Simulation summary

formula & symmetry & case & theory & result \\
\hline
CoCuSnBi & P3m1 & neutral Cu vacancy, 36-atom cell & DFT (PBEsol) & density of states within about 0.4 eV of the Fermi energy 0.668 states/eV per atom \\
orthorhombic Sc₃SeS₂ & Immm & (100) surface, 7.4 Å film & DFT (PBEsol) & workfunction 3.25 eV \\
In6P5As & C2 & (100) surface, 12.5 Å film & hybrid DFT (HSE06) & calculated bandgap 1.63 eV \\
monoclinic In₂Al₅P₂As₅ & Cm & point defect P_In× (next to 4 As), 42-atom cell & DFT (r2SCAN) & average outward displacement of the defect's nearest neighbors -0.070 Å; maximum displacement of a host atom from its unrelaxed position 0.166 Å \\